According to DFT (PBEsol), the NdSF(100) surface in P4/nmm (slab thickness = 3.9 Å) has an E_vac − E_CBM of 5.15 eV.
At the HSE06 hybrid DFT level, the SnGe5(010) surface in P2_1/m (4.1 Å layer with hydrogen surface passivation) shows an E_vac − E_CBM of 2.82 eV.
According to HISS, the (110) surface of rock-salt SrS in Fm-3m (10.6 Å film) has an E_vac − E_CBM of 1.66 eV.
According to r²SCAN+rVV10, the BeZnTe2(11-20) surface in P3m1 (slab thickness = 10.3 Å) has an E_vac − E_CBM of 3.21 eV.